Relaxed structures from a DFT study of Al(CH3)3 adsorbed on Mo(321) precovered with 10.8 F per nm²

They can include metastable forms and reference structures, such as a clean host or a free molecule. Learned potentials proposed many of the starting structures, and made any amorphous part.

A slab (AlC3F12H9Mo66), relaxed in rev-vdW-DF2 with the first 30 atoms held:
91
Lattice="9.9571 0 0 -1.9914 11.1768 0 0 0 27.5" pbc="T T F"
Mo 0 0 6
Mo 7.966 1.863 6
Mo 5.974 3.726 6
Mo 3.983 5.588 6
Mo 1.991 7.451 6
Mo 0 9.314 6
Mo 2.987 0.532 6.841
Mo 0.996 2.395 6.841
Mo 8.961 4.258 6.841
Mo 6.97 6.121 6.841
Mo 4.978 7.983 6.841
Mo 2.987 9.846 6.841
Mo 5.974 1.065 7.683
Mo 3.983 2.927 7.683
Mo 1.991 4.79 7.683
Mo 0 6.653 7.683
Mo 7.966 8.516 7.683
Mo 5.974 10.379 7.683
Mo 8.961 1.597 8.525
Mo 6.97 3.46 8.525
Mo 4.978 5.322 8.525
Mo 2.987 7.185 8.525
Mo 0.996 9.048 8.525
Mo -0.996 10.911 8.525
Mo 3.983 0.266 9.366
Mo 1.991 2.129 9.366
Mo 0 3.992 9.366
Mo 7.966 5.854 9.366
Mo 5.974 7.717 9.366
Mo 3.983 9.58 9.366
Mo 6.993 0.814 10.211
Mo 5.002 2.675 10.209
Mo 3.011 4.538 10.208
Mo 1.019 6.402 10.213
Mo -0.971 8.262 10.212
Mo 6.993 10.127 10.211
Mo 0.047 1.305 11.096
Mo 8.014 3.167 11.095
Mo 6.024 5.03 11.094
Mo 4.032 6.893 11.094
Mo 2.039 8.756 11.095
Mo 0.047 10.617 11.095
Mo 4.994 0.013 11.848
Mo 3.003 1.875 11.846
Mo 4.996 9.328 11.849
Mo 1.01 3.742 11.853
Mo -0.978 5.601 11.854
Mo 6.989 7.465 11.853
Mo 7.935 0.4 12.741
Mo 5.942 2.261 12.74
Mo 3.95 4.127 12.737
Mo 1.966 5.996 12.733
Mo 7.94 9.719 12.736
Mo -0.033 7.848 12.752
Mo 1.022 1.165 13.525
Mo 8.999 3.032 13.533
Mo 6.994 4.891 13.526
Mo 5.002 6.755 13.522
Mo 3.011 8.618 13.528
Mo 1.022 10.481 13.527
Mo 3.978 1.515 14.373
Mo 2.011 3.395 14.364
Mo -0.011 5.237 14.377
Mo 7.968 7.114 14.368
Mo 5.97 8.977 14.366
Mo 3.978 10.83 14.373
F 9.034 1.225 14.627
F 7.001 3.089 14.617
F 5.034 4.952 14.619
F 3.07 6.837 14.649
F -0.914 10.56 14.649
F 1.081 8.701 14.66
F 1.351 4.686 15.837
F 5.183 0.81 15.9
F 3.194 2.675 15.898
F 7.261 8.362 15.857
F 5.183 10.122 15.898
F -0.834 6.348 16.008
H 8.925 3.45 16.182
H 6.051 5.616 16.7
C 8.892 3.578 17.287
H 8.124 2.863 17.627
H -0.087 3.24 17.663
C 6.521 5.898 17.659
Al 8.441 5.45 17.799
H 6.304 6.962 17.84
H 5.973 5.322 18.427
H 0.73 6.272 18.77
C -0.332 6.429 19.02
H -0.523 7.513 19.003
H -0.464 6.098 20.064

A slab (AlC3F12H9Mo66), relaxed in rev-vdW-DF2 with the first 30 atoms held:
91
Lattice="9.9571 0 0 -1.9914 11.1768 0 0 0 27.5" pbc="T T F"
Mo 0 0 6
Mo 7.966 1.863 6
Mo 5.974 3.726 6
Mo 3.983 5.588 6
Mo 1.991 7.451 6
Mo 0 9.314 6
Mo 2.987 0.532 6.841
Mo 0.996 2.395 6.841
Mo 8.961 4.258 6.841
Mo 6.97 6.121 6.841
Mo 4.978 7.983 6.841
Mo 2.987 9.846 6.841
Mo 5.974 1.065 7.683
Mo 3.983 2.927 7.683
Mo 1.991 4.79 7.683
Mo 0 6.653 7.683
Mo 7.966 8.516 7.683
Mo 5.974 10.379 7.683
Mo 8.961 1.597 8.525
Mo 6.97 3.46 8.525
Mo 4.978 5.322 8.525
Mo 2.987 7.185 8.525
Mo 0.996 9.048 8.525
Mo -0.996 10.911 8.525
Mo 3.983 0.266 9.366
Mo 1.991 2.129 9.366
Mo 0 3.992 9.366
Mo 7.966 5.854 9.366
Mo 5.974 7.717 9.366
Mo 3.983 9.58 9.366
Mo 6.99 0.809 10.208
Mo 5.004 2.669 10.199
Mo 3.008 4.536 10.211
Mo 1.022 6.398 10.218
Mo -0.975 8.259 10.21
Mo 6.998 10.128 10.218
Mo 0.045 1.302 11.082
Mo 8.02 3.172 11.105
Mo 6.029 5.02 11.057
Mo 4.025 6.907 11.066
Mo 2.034 8.76 11.1
Mo 0.037 10.635 11.113
Mo 4.99 0.019 11.847
Mo 6.986 7.464 11.845
Mo 2.997 1.867 11.859
Mo 1.018 3.727 11.886
Mo -0.99 5.6 11.863
Mo 4.994 9.323 11.857
Mo 7.926 0.406 12.731
Mo 5.938 2.306 12.739
Mo 3.988 4.181 12.688
Mo -0.036 7.859 12.748
Mo 1.994 5.991 12.751
Mo 7.931 9.722 12.762
Mo 4.996 6.657 13.425
Mo 9.017 3.036 13.52
Mo 6.945 4.914 13.525
Mo 3.02 8.635 13.54
Mo 1.017 10.434 13.516
Mo 1.092 1.174 13.666
Mo 4.011 1.621 14.321
Mo 2.02 3.415 14.376
Mo 0.007 5.267 14.373
Mo 7.952 7.119 14.352
Mo 5.961 9.008 14.358
Mo 3.962 10.829 14.366
F 8.97 1.201 14.573
F 7.048 3.091 14.633
F 3.158 6.878 14.705
F 1.073 8.659 14.66
F -0.908 10.484 14.65
F 1.341 1.809 15.669
H 4.939 3.211 15.768
F 6.221 5.379 15.785
F 5.123 0.778 15.897
C 3.847 3.324 15.926
H 3.578 4.397 15.871
F 1.207 4.601 15.912
F -0.816 6.393 15.901
F 7.131 8.253 15.887
F 5.202 10.171 15.898
H 3.505 2.857 16.863
H 3.625 6.567 17.228
Al 5.498 4.801 17.28
H 6.962 2.692 17.398
C 4.276 6.132 18.002
C 6.587 3.428 18.126
H 4.847 6.962 18.452
H 7.464 3.886 18.612
H 3.629 5.714 18.788
H 6.032 2.879 18.902

A slab (AlC3F12H9Mo66), relaxed in rev-vdW-DF2 with the first 30 atoms held:
91
Lattice="9.9571 0 0 -1.9914 11.1768 0 0 0 27.5" pbc="T T F"
Mo 0 0 6
Mo 7.966 1.863 6
Mo 5.974 3.726 6
Mo 3.983 5.588 6
Mo 1.991 7.451 6
Mo 0 9.314 6
Mo 2.987 0.532 6.841
Mo 0.996 2.395 6.841
Mo 8.961 4.258 6.841
Mo 6.97 6.121 6.841
Mo 4.978 7.983 6.841
Mo 2.987 9.846 6.841
Mo 5.974 1.065 7.683
Mo 3.983 2.927 7.683
Mo 1.991 4.79 7.683
Mo 0 6.653 7.683
Mo 7.966 8.516 7.683
Mo 5.974 10.379 7.683
Mo 8.961 1.597 8.525
Mo 6.97 3.46 8.525
Mo 4.978 5.322 8.525
Mo 2.987 7.185 8.525
Mo 0.996 9.048 8.525
Mo -0.996 10.911 8.525
Mo 3.983 0.266 9.366
Mo 1.991 2.129 9.366
Mo 0 3.992 9.366
Mo 7.966 5.854 9.366
Mo 5.974 7.717 9.366
Mo 3.983 9.58 9.366
Mo 6.978 0.806 10.218
Mo 4.987 2.673 10.21
Mo 3.004 4.528 10.202
Mo 1.013 6.394 10.208
Mo -0.984 8.246 10.204
Mo 6.976 10.119 10.201
Mo 0.04 1.317 11.042
Mo 0.04 10.642 11.04
Mo 8.012 3.185 11.098
Mo 6.022 5.053 11.093
Mo 4.032 6.911 11.091
Mo 2.031 8.783 11.051
Mo 4.994 0.008 11.863
Mo 2.995 1.858 11.875
Mo 1.018 3.744 11.877
Mo -0.984 5.598 11.937
Mo 6.98 7.434 11.916
Mo 4.987 9.31 11.897
Mo 1.998 6.087 12.688
Mo -0.03 7.995 12.702
Mo 7.953 9.844 12.715
Mo 7.979 0.524 12.754
Mo 5.926 2.37 12.756
Mo 3.957 4.226 12.758
Mo 1.06 1.123 13.52
Mo 9.038 2.947 13.454
Mo 3.007 8.626 13.511
Mo 1.034 10.412 13.536
Mo 6.945 4.828 13.564
Mo 4.968 6.658 13.587
Mo 2.005 3.457 14.349
Mo 6.128 9.116 14.338
Mo 3.939 10.926 14.32
Mo 3.966 1.562 14.362
Mo 0.153 5.467 14.401
Mo 8.052 7.348 14.362
F 8.142 1.466 14.681
F 6.18 3.236 14.714
F 4.12 5.075 14.731
F 1.793 6.726 14.753
F 8.556 4.176 15.097
F 4.176 7.793 15.192
Al -1.103 10.08 15.224
F 6.489 5.966 15.28
H 1.691 9.5 15.498
H 0.439 1.699 15.615
F 5.255 10.318 15.805
F 5.091 0.748 15.915
F 3.145 2.632 15.898
F 1.167 4.439 15.938
F -0.662 6.562 15.921
C 0.693 9.579 16.01
C 0.468 0.683 16.086
C 7.35 8.562 16.339
H 0.56 8.553 16.387
H 9.407 0.603 16.498
H 6.282 8.428 16.598
H 7.855 7.705 16.805
H 0.881 10.279 16.84
H 1.215 0.8 16.887
H 7.64 9.444 16.948

A slab (AlC3F12H9Mo66), relaxed in rev-vdW-DF2 with the first 30 atoms held:
91
Lattice="9.9571 0 0 -1.9914 11.1768 0 0 0 27.5" pbc="T T F"
Mo 0 0 6
Mo 7.966 1.863 6
Mo 5.974 3.726 6
Mo 3.983 5.588 6
Mo 1.991 7.451 6
Mo 0 9.314 6
Mo 2.987 0.532 6.841
Mo 0.996 2.395 6.841
Mo 8.961 4.258 6.841
Mo 6.97 6.121 6.841
Mo 4.978 7.983 6.841
Mo 2.987 9.846 6.841
Mo 5.974 1.065 7.683
Mo 3.983 2.927 7.683
Mo 1.991 4.79 7.683
Mo 0 6.653 7.683
Mo 7.966 8.516 7.683
Mo 5.974 10.379 7.683
Mo 8.961 1.597 8.525
Mo 6.97 3.46 8.525
Mo 4.978 5.322 8.525
Mo 2.987 7.185 8.525
Mo 0.996 9.048 8.525
Mo -0.996 10.911 8.525
Mo 3.983 0.266 9.366
Mo 1.991 2.129 9.366
Mo 0 3.992 9.366
Mo 7.966 5.854 9.366
Mo 5.974 7.717 9.366
Mo 3.983 9.58 9.366
Mo 6.981 0.811 10.219
Mo 4.998 2.667 10.223
Mo 3.016 4.535 10.185
Mo 1.018 6.397 10.185
Mo -0.982 8.266 10.202
Mo 6.982 10.12 10.229
Mo 0.056 1.306 11.09
Mo 8.007 3.175 11.101
Mo 6.02 5.048 11.082
Mo 4.024 6.912 11.093
Mo 2.03 8.785 11.056
Mo 0.032 10.643 11.07
Mo 4.999 0.007 11.881
Mo 3.015 1.861 11.869
Mo 1.013 3.745 11.854
Mo -0.989 5.585 11.864
Mo 6.973 7.456 11.883
Mo 4.994 9.313 11.887
Mo 3.944 4.206 12.73
Mo 1.942 6.113 12.688
Mo -0.026 7.911 12.677
Mo 7.934 0.476 12.784
Mo 5.97 2.334 12.773
Mo 7.942 9.759 12.772
Mo 1.047 1.192 13.544
Mo 9.095 3.022 13.474
Mo 6.966 4.9 13.526
Mo 4.953 6.677 13.539
Mo 2.911 8.592 13.563
Mo 1.053 10.395 13.555
Mo 2.036 3.449 14.344
Mo 0.128 5.399 14.296
Mo 7.997 7.173 14.307
Mo 5.995 9.019 14.309
Mo 3.986 1.565 14.367
Mo 3.984 10.905 14.355
F 9.038 1.253 14.656
F 6.172 3.261 14.68
F 4.264 5.053 14.715
F -0.923 10.609 14.687
F 8.477 4.04 15.219
F 4.072 7.632 15.212
H 1.773 7.948 15.477
C 1.564 9.04 15.498
H 0.48 9.245 15.571
F 5.229 10.187 15.849
F 5.156 0.79 15.919
F 3.179 2.671 15.902
F 1.212 4.554 15.88
F 7.156 8.185 15.881
F -0.426 6.753 16.051
H 2.14 9.568 16.273
H 2.671 6.326 17.236
Al 0.507 7.731 17.284
H -1.255 9.62 17.397
C 1.996 6.718 18.011
C -0.658 9.045 18.118
H 1.635 5.856 18.596
H 2.59 7.354 18.686
H -0.063 9.756 18.714
H -1.366 8.555 18.805

A slab (AlC3F12H9Mo66), relaxed in rev-vdW-DF2 with the first 30 atoms held:
91
Lattice="9.9571 0 0 -1.9914 11.1768 0 0 0 27.5" pbc="T T F"
Mo 0 0 6
Mo 7.966 1.863 6
Mo 5.974 3.726 6
Mo 3.983 5.588 6
Mo 1.991 7.451 6
Mo 0 9.314 6
Mo 2.987 0.532 6.841
Mo 0.996 2.395 6.841
Mo 8.961 4.258 6.841
Mo 6.97 6.121 6.841
Mo 4.978 7.983 6.841
Mo 2.987 9.846 6.841
Mo 5.974 1.065 7.683
Mo 3.983 2.927 7.683
Mo 1.991 4.79 7.683
Mo 0 6.653 7.683
Mo 7.966 8.516 7.683
Mo 5.974 10.379 7.683
Mo 8.961 1.597 8.525
Mo 6.97 3.46 8.525
Mo 4.978 5.322 8.525
Mo 2.987 7.185 8.525
Mo 0.996 9.048 8.525
Mo -0.996 10.911 8.525
Mo 3.983 0.266 9.366
Mo 1.991 2.129 9.366
Mo 0 3.992 9.366
Mo 7.966 5.854 9.366
Mo 5.974 7.717 9.366
Mo 3.983 9.58 9.366
Mo 6.988 0.822 10.21
Mo 4.997 2.673 10.208
Mo 3.014 4.536 10.216
Mo 1.025 6.385 10.215
Mo -0.973 8.259 10.19
Mo 6.987 10.134 10.206
Mo 0.043 1.326 11.085
Mo 7.996 3.175 11.101
Mo 6.01 5.04 11.086
Mo 4.039 6.899 11.096
Mo 2.052 8.755 11.08
Mo 0.041 10.635 11.07
Mo -0.974 5.619 11.844
Mo 5.007 9.33 11.844
Mo 4.986 0.007 11.878
Mo 3.012 1.885 11.877
Mo 0.996 3.71 11.882
Mo 6.994 7.449 11.854
Mo 3.962 4.15 12.747
Mo -0.024 7.916 12.719
Mo 7.952 9.755 12.659
Mo 7.954 0.433 12.761
Mo 5.988 2.295 12.77
Mo 1.954 6.005 12.751
Mo 0.977 10.495 13.44
Mo 8.976 3.044 13.502
Mo 7.044 4.863 13.544
Mo 3.054 8.57 13.531
Mo 1.026 1.065 13.603
Mo 5.065 6.777 13.561
Mo 3.95 1.617 14.336
Mo 0.013 5.311 14.313
Mo 8.022 7.229 14.342
Mo 6 9.023 14.348
Mo 2.05 3.359 14.391
Mo 3.939 10.713 14.351
F 8.963 1.247 14.622
F 1.111 8.741 14.626
F 5.145 4.995 14.673
F 3.091 6.806 14.676
F 5.859 2.329 14.912
F 7.96 3.845 15.214
F -0.813 10.987 15.48
F 1.197 4.595 15.846
F 4.72 0.217 15.857
F -0.774 6.491 15.863
F 7.584 8.76 15.93
F 5.148 10.032 15.931
C 3.175 2.756 16.232
H 3.503 3.779 16.486
H 3.968 2.087 16.611
H 2.27 2.5 16.812
Al -1.38 10.064 16.922
H 0.556 8.339 17.069
H 8.683 0.634 17.216
C 0.146 9.137 17.703
H 0.961 9.857 17.89
C 7.293 11.173 17.88
H 6.592 10.571 18.48
H 9.819 0.658 18.583
H -0.117 8.688 18.673

A slab (AlC3F12H9Mo66), relaxed in rev-vdW-DF2 with the first 30 atoms held:
91
Lattice="9.9571 0 0 -1.9914 11.1768 0 0 0 27.5" pbc="T T F"
Mo 0 0 6
Mo 7.966 1.863 6
Mo 5.974 3.726 6
Mo 3.983 5.588 6
Mo 1.991 7.451 6
Mo 0 9.314 6
Mo 2.987 0.532 6.841
Mo 0.996 2.395 6.841
Mo 8.961 4.258 6.841
Mo 6.97 6.121 6.841
Mo 4.978 7.983 6.841
Mo 2.987 9.846 6.841
Mo 5.974 1.065 7.683
Mo 3.983 2.927 7.683
Mo 1.991 4.79 7.683
Mo 0 6.653 7.683
Mo 7.966 8.516 7.683
Mo 5.974 10.379 7.683
Mo 8.961 1.597 8.525
Mo 6.97 3.46 8.525
Mo 4.978 5.322 8.525
Mo 2.987 7.185 8.525
Mo 0.996 9.048 8.525
Mo -0.996 10.911 8.525
Mo 3.983 0.266 9.366
Mo 1.991 2.129 9.366
Mo 0 3.992 9.366
Mo 7.966 5.854 9.366
Mo 5.974 7.717 9.366
Mo 3.983 9.58 9.366
Mo 6.994 0.812 10.212
Mo 5.002 2.675 10.208
Mo 3.01 4.54 10.212
Mo 1.018 6.401 10.213
Mo -0.973 8.264 10.212
Mo 6.995 10.128 10.213
Mo 0.049 1.304 11.096
Mo 8.015 3.166 11.094
Mo 6.021 5.03 11.092
Mo 4.029 6.894 11.094
Mo 2.038 8.755 11.095
Mo 0.046 10.619 11.097
Mo 4.992 0.015 11.85
Mo 3.007 1.877 11.849
Mo 6.986 7.468 11.85
Mo 4.995 9.329 11.848
Mo 1.015 3.74 11.851
Mo -0.979 5.603 11.85
Mo 7.937 0.397 12.741
Mo 5.942 2.262 12.741
Mo 3.956 4.129 12.733
Mo 1.959 5.991 12.745
Mo -0.032 7.852 12.746
Mo 7.935 9.715 12.745
Mo 1.031 1.176 13.54
Mo 8.986 3.023 13.522
Mo 6.993 4.895 13.522
Mo 5.005 6.757 13.524
Mo 3.01 8.621 13.524
Mo 1.02 10.478 13.522
Mo 3.994 1.533 14.369
Mo 1.986 3.378 14.37
Mo -0.014 5.239 14.373
Mo 7.961 7.105 14.376
Mo 5.97 8.968 14.376
Mo 3.975 10.824 14.373
F 9.04 1.243 14.65
F 7.046 3.09 14.612
F 5.047 4.966 14.633
F 3.058 6.83 14.636
F 1.073 8.695 14.649
F -0.91 10.563 14.652
F 5.144 0.769 15.905
F 3.342 2.837 15.917
F 1.131 4.459 15.905
F -0.79 6.397 15.898
F 7.17 8.258 15.902
F 5.179 10.124 15.899
H 6.398 4.37 16.926
H 3.478 5.915 16.964
H 6.468 2.604 17.19
C 6.069 3.55 17.586
Al 4.115 3.572 17.9
C 3.307 5.372 17.909
H 2.226 5.389 18.111
H 3.67 1.087 18.507
H 2.166 2.032 18.65
H 6.568 3.718 18.558
H 3.796 5.969 18.699
C 3.255 2.058 18.822
H 3.399 2.124 19.913
